Calculated properties

crystal, symmetry, case, functional, remark, result
WP2, Cmc21, electrons, r2SCAN + SOC, "The undoped crystal's own electrons and holes change the coefficient by 10 μV/K or more up to 10²¹ per cm³ at 300 K, up to 10²¹ at 600 K and up to 10²¹ at 900 K, and the second set's often at heavier doping and lower temperature too. Those values, of which some even have their sign reversed, hang on the overlap, and on giving electrons and holes the same relaxation time. r2SCAN can close a real gap. HSE06 gives these bands no gap", Seebeck coefficient S at T = 600 K and doping concentration 1e+18 cm⁻³ 1 uV/K; Seebeck coefficient S at T = 600 K and doping concentration 1e+19 cm⁻³ 1 uV/K; Seebeck coefficient S at T = 600 K and doping concentration 1e+20 cm⁻³ 1 uV/K; Seebeck coefficient S at T = 600 K and doping concentration 1e+21 cm⁻³ -2 uV/K
monoclinic Ba₃Ho₂Cu₂PtO₁₀, C2/m, -, r²SCAN, without LO-TO splitting, top zone-centre optical mode 636 cm^-1
orthorhombic ordered GeSe₀.₅S₀.₅, Pmc2₁, -, r2SCAN and r2SCAN+rVV10, signs depend on the cell's orientation, ionic contribution to the clamped EO tensor element r33 -6.09 pm/V; ionic contribution to the clamped EO tensor element r23 -1.28 pm/V; ionic contribution to the clamped EO tensor element r42 -0.98 pm/V; ionic contribution to the clamped EO tensor element r51 -0.81 pm/V; ionic contribution to the clamped EO tensor element r13 -0.34 pm/V
orthorhombic TiGeSe₄, Cmc2₁, -, r2SCAN and r2SCAN+rVV10, -, frequency of the highest polar LO mode 335 cm^-1
monoclinic CaAu₂GeSe₂S₂, C2, -, r2SCAN and r2SCAN+rVV10, -, n_b 2.450; refractive index for light polarized at θ = 57° from z and φ = 0° from x 2.537; refractive index for light polarized at θ = 33° from z and φ = 180° from x 2.760
hexagonal iron germanide, -, -, r²SCAN, -, Fe c-axis RMS displacement at 298 K 0.070 Å; rms displacement of Fe perpendicular to c at 298 K 0.067 Å; Ge c-axis RMS displacement at 298 K 0.080 Å; rms displacement of Ge perpendicular to c at 298 K 0.082 Å
skutterudite IrP3, Im-3, holes, HSE06 + SOC, -, maximum S²σ/τ at room temperature 1.6 ×10¹⁰ W/(m K² s); maximum S²σ/τ at 600 K 4.5 ×10¹⁰ W/(m K² s); maximum S²σ/τ at 900 K 8.0 ×10¹⁰ W/(m K² s)
orthorhombic Ca₅In₂P₆, Pbam, absolute temperature 600 K, r²SCAN, -, median free path of the heat carriers 16 nm; median velocity of the phonons responsible for heat conduction 2.9 km/s; median relaxation time of heat-carrying phonons 4.6 ps
tetragonal ZnRuSbO₆, P4₂nm, -, r2SCAN and HSE06, -, elastic tensor component C11 234 GPa; elastic tensor component C12 182 GPa; elastic tensor component C13 147 GPa; elastic tensor component C33 413 GPa; elastic tensor component C44 89.7 GPa; elastic tensor component C66 177 GPa
orthorhombic GaRhSe₃, Pnma, -, r2SCAN+rVV10, -, root-mean-square displacement of Ga along one axis at 298 K 0.106 Å; root-mean-square displacement of Rh along one axis at 298 K 0.079 Å; root-mean-square displacement of Se along one axis at 298 K 0.095 Å
hexagonal La₃AgSiSe₇, P6₃, -, r²SCAN, -, heat capacity per unit mass at constant volume and 298 K 0.257 J/(g K)
CuBe2GaTe4, I-42m, at 300 K, r2SCAN+rVV10, -, phonon frequency at which cumulative κ_lat reaches 50% of the total 48 cm^-1; phonon frequency at which cumulative κ_lat reaches 90% of the total 92 cm^-1
Cu2ScGaO4, P-3m1, -, r²SCAN, -, Fröhlich coupling constant α for electrons 0.909; electron-polaron binding energy E_b 63 meV; polaron mass for electrons 0.59 m₀; dimensionless Fröhlich hole–phonon coupling constant 2.73; polaron binding energy for holes 195 meV; mean energy of the longitudinal polar phonons 68 meV
rhombohedral Ba₃Bi₂Te₂S₄, R3̄m, -, HSE06 + SOC, -, undoped thermopower at room temperature with ∇T along a -257 uV/K; undoped thermopower at 600 K with ∇T along a -183 uV/K; undoped thermopower at 900 K with ∇T along a -149 uV/K
rhombohedral BiNi₂FeO₆, R3, -, r2SCAN+U, -, bismuth phonon band centre 153 cm^-1; nickel phonon band centre 228 cm^-1; iron phonon band centre 233 cm^-1; oxygen phonon band centre 427 cm^-1
tetragonal ordered In₀.₅Al₀.₅Se, I4/mcm, -, HSE06 + SOC, -, intrinsic carrier conc. (T = 300 K) 1.1e+20 cm⁻³; intrinsic carrier conc. (T = 600 K) 1.2e+20 cm⁻³; intrinsic carrier conc. (T = 900 K) 1.4e+20 cm⁻³